Computed values

| Formula | Symmetry | Method | Result | observed |
|---|---|---|---|---|
| orthorhombic gadolinium ferrite | - | BLYP, under hydrostatic pressure | bulk modulus 153 GPa | bulk modulus 182 GPa (GdFeO3-type perovskite, isothermal, from high-pressure compression) |
| Cl7Nb3Se5 | P21/m | r2SCAN+D3 | E_f -1.22 eV per atom | - |